{"formula": "rutile GeO₂", "sg": "P4₂/mnm", "case": "gap: G0W0, wavelength: 589, thickness: 500", "xc": "r2SCAN with independent particles and G0W0's gap, at 589 nm", "refractive index at 589 nm (for photon energies below the direct gap)": 1.90, "birefringence at 589 nm (if below the direct band gap)": 0.073}